DFT results

When the reaction Mo(CH2CHCH2)Cp(CO)2* → Mo(cyclo[CCHCHCHCH])(CH2CHCH2)(CO)2* + H* on Mo(110) precovered with 9.1 CO per nm² (1.75 nm² cell) is calculated with r2SCAN+rVV10//rev-vdW-DF2 (remark: the same calculation in rev-vdW-DF2 missed its lab check on clean surfaces' barriers; the barrier may be far too high, as the path may not begin at the reactant's lowest pose), the barrier height from the adsorbed reactant to the transition state is 2.26 eV and the transition-state destabilisation relative to the clean surface, both energies referenced to the gas (positive = less stable) is 3.52 eV.